Computed values

Within r2SCAN with HSE06 band edges, Sr vacancy in Sr5Mo2N7 (P-1) (site 2i at 0.1 0.21 0.42, in the growth that favours it most) (remark: further charges may be stable) is found to have a defect formation energy at the valence band maximum (q = -1) of 2.45 eV and a defect formation energy at the valence band maximum (q = -2) of 3.45 eV.
Within r²SCAN, the Heusler Co$_2$NbAl (100) surface (Fm$\bar{3}$m) (terminated by half a plane of Co over NbAl) is found to have a specific surface energy of 3.07 J/m2.